At the level of a mean-field microkinetic model on optB88-vdW//rev-vdW-DF2 (worse than guessing on published processes), thermal ALD of RuAl on Al/Ru-terminated RuAl(110) from Ru(C6H6)(chd), then AlH3(N(CH3)3) (doses: 10 Pa for 2 s then 100 Pa for 10 s, with 5 s purges, chd: 1,3-cyclohexadiene) (remark: this model missed its lab check; the model has no sink for the precursor's carbon, so any that stays limits growth; the cycles deposit an excess of the co-reactant's metal, with solid Al4C3 favoured; the co-reactant alone keeps depositing its own metal) shows a net number of Al atoms deposited per unit area per cycle at 100 °C of 4.6e+06 atoms/nm², a net number of Ru atoms deposited per unit area per cycle at 100 °C of 0.00 atoms/nm², a net number of Al atoms deposited per unit area per cycle at 200 °C of 1.3e+07 atoms/nm² and a net number of Ru atoms deposited per unit area per cycle at 200 °C of 0.00 atoms/nm².

At the rev-vdW-DF2 level, octafluorocyclobutane adsorbed on bare TiN(111), ending in Ti (coverage 1.08 per nm², reacted: split into 6 × F (on Ti) and C4F2 (on Ti), 6 C-F and 1 C-C bonds opened) (remark: the same calculation in r2SCAN+rVV10 missed its lab check; other products may be lower) shows a reaction energy for chemisorption from the gas, with reaction at the surface (negative = exothermic) of -22.03 eV.

According to r2SCAN on HSE06 geometries, the ($\mathrm{Ti_{Si}}$–$\mathrm{C_{Si}}$) defect complex in 4H-SiC (4H polytype, charge -1, spin 1/2, on the quasi-cubic site of Si and the quasi-cubic site of Si, about C1 symmetry, nucleus: Si with 4 C at 1.83 to 1.90 Å, 3.16 Å from the atom with the most spin) has a site spin magnetisation (Voronoi-cell integration) of 0.015 electrons.

At the HSE06 (relaxed in HSE06) level, Cl on O's site in amorphous InGaZnO4 of low density (4.75 g/cm³) (at an O site originally bonded to Zn at 1.95 Å, Zn at 2.00 Å, Zn at 2.05 Å, In at 2.06 Å, Fermi level at the conduction band minimum, against ½Cl2 and ½O2) (remark: a learned potential made the glass; not checked against measurements; one site in one model; includes a lasting rearrangement of the glass) shows a formation energy of the defect in the +1 charge state of 1.25 eV.

According to binary-encounter-Bethe (BEB) theory on G0W0 levels//ωB97X-D3(BJ), gaseous CdF2 (name: cadmium difluoride) (remark: not checked against measurements) has an electron-impact total ionization cross section (TICS) at 200 eV of 6.33 Å², an electron-impact total ionization cross section (TICS) at 500 eV of 4.23 Å² and an electron-impact total ionization cross section (TICS) at 1000 eV of 2.71 Å².

At the r2SCAN+rVV10 level, the band of the rock of AsH2 bonded to Ge (mixed with the wag of AsH2 bonded to Ge; one mode per cell) at the reacting site after the step AsH3(g) → AsH2* + H* (at two bonded surface atoms (bare Ge and bare Ge)) on otherwise H-terminated Ge(110) (1.4 nm² supercell) (remark: not checked against measurements; the product may have lower forms) shows an infrared intensity I$_⊥$ (per cell, field perpendicular to the surface plane) of 0.0 km/mol.

At the r2SCAN level, $\mathrm{P_{Se}}$ in 2H-WSe$_2$ (2H polytype, at the measured lattice, charge -1, C3v symmetry, atom: the defect's P, with 3 W as neighbours) shows a highest single-atom vibrational wavenumber with all other atoms frozen of 367 cm⁻¹, a second-highest vibrational wavenumber from the single-atom partial Hessian (all other atoms frozen) of 328 cm⁻¹ and an Einstein wavenumber along the softest principal axis (all other atoms fixed) of 324 cm⁻¹.

At the HSE06 level, O vacancy close to the GaN(0001)/HfO$_2$ interface (2.1 Å into amorphous HfO$_2$ from interface 2 (N face, (000$\bar{1}$), of GaN), site bonded to 3 Hf) (remark: one site in one model) shows a spin-only total magnetic moment of the supercell, charge state +1 of 1 Bohr magnetons, a minimum Hf–Hf distance across the vacancy (q = +1) of 3.35 Å and a maximum on-site spin moment from Hirshfeld partitioning, on Hf, charge state +1 of 0.32 Bohr magnetons.

According to r2SCAN, an O atom (bonded to 2 Ga and 2 Zn; 3.89 Å from the defect) at an O vacancy holding one H (charge +1; as H on metal; the missing O was bonded to 2 In and 2 Ga; nearest metals Ga at 1.9 Å, Ga at 2.4 Å, In at 2.4 Å, In at 2.8 Å and In at 3.4 Å) in amorphous phase of In-Ga-Zn-O with 2:3:1 cation stoichiometry (remark: such values missed their lab check; a learned potential made the glass) has a ¹⁷O QCC (C_Q) of 3.66 MHz and a η (EFG) of 0.82.

According to HSE06, Ga on Hf's site next to W on Hf's site in HfZrO4 (space group Pc) (an ordered alloy, in its lowest form at each charge) (remark: not checked against measurements) has a donor level (+/0) above E$_v$ of 3.34 eV, a pressure coefficient of the (+1/0) charge transition level with respect to the valence band edge of 2 meV/GPa and a ∂(E$_{CBM}$ − ε(+1/0))/∂P of 9 meV/GPa.

According to LAK on r2SCAN geometries, a Zn atom (bonded to 4 O; 1.94 Å from the defect) at an O vacancy (charge 0; the missing O was bonded to 1 Ga and 2 Zn; nearest metals Ga at 1.5 Å, Zn at 1.5 Å, Zn at 1.9 Å, Ga at 3.0 Å and Zn at 3.3 Å) in amorphous oxide of Ga and Zn in the atomic ratio 1:2 (remark: such values missed their lab check; a learned potential made the glass; the sign means little, as η is near 1) has a ⁶⁷Zn NQCC (C_Q) of -18.8 MHz.

At the ωB97M-V/C-PCM//B3LYP-D4 level, aqueous Zr-O scission with F⁻ as the etching species (Zr(OH)$_3$-OZr(OH)$_3$ cluster for ZrO$_2$) (3 additional explicit H₂O, etchant at 1 mol L⁻¹, path starting with binding of the new group at the metal center) (remark: this method missed its lab check; the metal has fewer neighbors than in many solids, so may react far more easily than its film; the metal may hold too few waters; ωB97M-V's barriers on metals are below measured ones; forms with a further bridge, which can be much lower, were left out) shows a ΔG‡(25 °C, largest rise from reactants or any earlier minimum) of 63.1 kJ mol⁻¹ and a log₁₀(k$_{TST}$/s⁻¹) per bond (25 °C, [etchant] = 1 M) of 1.7.

At the r2SCAN-D4/SMD//B3LYP-D4 level, F⁻-induced Ge–H bond scission in the SiGe model cluster Ge(GeH$_3$)(SiH$_3$)$_2$–H in water (microsolvated by 3 additional H2O, c(etchant) = 1 mol/L, direct path without an adduct) (remark: this method missed its lab check; the change with temperature is unreliable; ωB97M-V's barriers for Ge and SiGe are far above those from measured etch rates) shows a log₁₀(k$_{TST}$/s⁻¹) per bond (80 °C, [etchant] = 1 M) of -13.7.

According to PBEsol on r2SCAN geometries, Ti diffusion by exchange with a vacancy in hexagonal palladium silicide Pd$_2$Si (space group P$\bar{6}$2m) (Pd-site species + V_Pd pair, chemical-potential range cut off by elemental precipitation or spontaneous vacancies, stability against other compounds not imposed) (remark: the same calculation in r2SCAN missed its lab check; diffusion in real samples may be far faster) has a Pd-rich activation energy for diffusion via equilibrium vacancies of 3.14 eV and a Si-rich activation energy for diffusion via equilibrium vacancies of 1.99 eV.

At the PBEsol level, the band of the Si-C stretch of CH bonded to two C and Si (mixed with the motion of the slab's own bonds; one mode per cell) at the reacting site after the step Si-H* + CoCp2 → Si-C5H5* + CoH(C5H5) on H-saturated Si(100)-2×1 (two H per dimer, one on each Si) (1.2 nm² supercell) (remark: the product may have lower forms; less sure, as it couples to atoms that were held) shows a harmonic frequency of 443 cm⁻¹.

According to LAK on r2SCAN geometries, an O atom (bonded to 2 Ga and 1 Zn; 3.02 Å from the defect) at an O vacancy with two H 3.4 and 5.8 Å away (charge +2; as one H on metal and a hydroxyl; the missing O was bonded to 2 Ga and 1 Zn; the metals nearest to the vacant site are Ga at 1.7 Å, Ga at 2.0 Å, Zn at 2.2 Å, Ga at 3.3 Å and Zn at 3.4 Å) in amorphous oxide of Ga and Zn in the atomic ratio 2:1 (remark: such values missed their lab check; a learned potential made the glass; includes a lasting rearrangement of the glass) has a ¹⁷O QCC (C_Q) of 4.56 MHz.

According to r2SCAN+rVV10 on rev-vdW-DF2 geometries, an ordered monolayer of the thiol C6H6S (R-SH → RS* + H*, R = phenyl, H* on a surface anion) on clean β-Ga$_2$O$_3$(010) (4.37 molecules/nm², 3 per cell) (remark: this kind of calculation missed its lab check; such changes were mostly too negative) has a surface-dipole contribution to the work function change on coating (vacuum-level step, no band bending) of -1.23 eV.

At the r2SCAN level, Al on C's site next to Al on C's site in C (space group Fd-3m) (charge 0) (remark: such values missed their lab check; one k-point can split like atoms by about 0.3 eV) shows an initial-state C 1s BE shift vs. the perfect crystal (avg. of 3 atoms, 1.7 Å from defect center) of -1.04 eV, a mean initial-state C 1s binding energy shift from the pristine crystal for 3 atoms at 2.6 Å from the defect centre, 3rd highest in value of 3 inequivalent sets there of -2.52 eV, a mean initial-state C 1s binding energy shift from the pristine crystal for 2 atoms at 2.6 Å from the defect centre, 2nd highest in value of 3 inequivalent sets there of -0.06 eV, a carbon 1s initial-state chemical shift in binding energy, referenced to the perfect host and averaged over the 3 atoms in the highest-valued of 3 distinct sets located 2.6 Å from the centre of the defect of 1.41 eV and an initial-state C 1s BE shift vs. the perfect crystal (avg. of 3 atoms, 3.0 Å from defect center) of 1.30 eV.

At the r2SCAN ΔSCF on r2SCAN+rVV10 geometries level, a C atom (bonded to 6 Ti of the surface) of reacted Mo(CO)6 (split into C4MoO4 (on Ti), C (on Ti), O (on Ti) and CO (on Ti)) on pristine titanium (0001) substrate (0.84 nm⁻² coverage) (remark: not checked against measurements; other products may be lower) shows a C 1s core-level shift (work function of the adsorbate-free surface added) with respect to C bound to O and Mo in gaseous molybdenum hexacarbonyl of -7.04 eV, an initial-state part of the C 1s shift (relative to C bonded to O and Mo in gaseous hexacarbonylmolybdenum, after adding the adsorbate-free surface's work function) of -3.72 eV and a final-state (screening) part of the C 1s shift (relative to C bonded to O and Mo in gaseous hexacarbonylmolybdenum, after adding the adsorbate-free surface's work function) of -3.32 eV.

At the r2SCAN+rVV10 level, the reaction Si-Si + HBr → Si-Br + H-Si of one molecule with one Si-Si bond in H$_{12}$Si$_{108}$ model of a-Si:H with 10% H (at one 2.43 Å bond picked for a low transition state, with the attacked Si bonded to 4 Si, and the leaving Si to 4 Si at angles of 94°, 104° and 126° to the bond, with the molecule beside it, before it reacts) (remark: a learned potential made the glass) shows a distance of the leaving Si from the Si under attack of 2.45 Å, a distance between the attacked Si and the Br of the molecule of 3.55 Å, a distance of the transferred hydrogen atom from the molecule's bromine atom of 1.44 Å and a distance between the leaving Si and the transferred H of 2.86 Å.

At the harmonic transition-state theory on optB88-vdW//rev-vdW-DF2 level, the reaction Ti(CH3)2Cp2* → Ti(CH3)2(Cp)* + (Cp)* on Si-terminated C54-TiSi2(111) precovered with 3.9 N(CH3)2 per nm² (1.82 nm² surface supercell) (remark: the same calculation in rev-vdW-DF2 missed its lab check on clean surfaces' barriers; the search may have missed a lower arrangement of the layer; a lower path may have been missed; only an estimate, as no saddle converged; may be too fast, as any rise to the separated fragments isn't counted) shows a log10(k$_f$/s⁻¹) at 200 °C of -14.7, a log10(k$_f$/s⁻¹) at 300 °C of -9.3, a log10(k$_f$/s⁻¹) at 400 °C of -5.5 and a log10(s$_r$) at 300 °C, with s$_r$ the reactive sticking coefficient without blocking by the layer of -20.4.

At the LAK on r2SCAN geometries level, a Ga atom (bonded to 4 O; 3.22 Å from the defect) at interstitial H (charge -1; as H on metal; nearest metals Zn at 1.6 Å, Zn at 2.0 Å, Zn at 3.2 Å, Ga at 3.2 Å and Zn at 3.5 Å) in amorphous oxide of Ga and Zn in the atomic ratio 1:1 (remark: such values missed their lab check; a learned potential made the glass; usually not the lowest form at this charge; the sign means little, as η is near 1) shows a ⁷¹Ga quadrupolar coupling constant C_Q of 17.4 MHz.

According to DD-PBE0 on HSE06 geometries, $\mathrm{Mn_{In}}$ in zinc-blende InP (space group F$\bar{4}$3m) (charge -1, spin 5/2, about Td symmetry, nucleus: P with 4 In at 2.55 to 2.57 Å, 4.89 Å from the atom with the most spin, mean of 12 alike) has a site spin magnetisation (Voronoi-cell integration) of 0.001 electrons.

According to HSE06, the ($\mathrm{V_{O}}$–$\mathrm{Zr_{Hf}}$) defect complex in orthorhombic hafnium oxide HfO$_2$ (space group Pca2$_1$) (charge -1, spin 1/2, on the O site with 4 Hf at a mean 2.18 Å, about C1 symmetry, nucleus: O with 2 Hf at 2.01 to 2.08 Å and 1 Zr at 2.21 Å, 2.21 Å from the atom with the most spin) (remark: the electron may be partly the host's own) has an isotropic ¹⁷O hyperfine constant A$_{iso}$ of -8.46 MHz, an electron–nuclear dipolar coupling constant T for ¹⁷O (A∥ = A$_{iso}$ + 2T) of -3.85 MHz, a nuclear quadrupole coupling constant of ¹⁷O of 1.90 MHz, a quadrupole asymmetry parameter of 0.57, a site spin magnetisation (Voronoi-cell integration) of 0.053 electrons and a l = 0 projected spin population in the atom's PAW sphere of 0.001 electrons.